- pristine cobalt (0001) substrate, surface Co atom (bonded to 9 Co, and to Mg of the adsorbate; 0.1 Å below the adsorbate-free surface's top heavy atom; one of 3 alike) beside intact adsorbed MgCp2, at a coverage of 1.19/nm²: PBEsol ΔSCF on r²SCAN+rVV10 geometries (remark: its lab check passed, but had no case like this; partly dissociated, with a bond stretched by over 18%; its calibration, in a metal, may not carry over; at best metastable, as a reacted form is lower; about the mean of a spin-split line) Co 2p3/2 core-level binding energy relative to E_F (calibrated against one experimental peak) 778.20 eV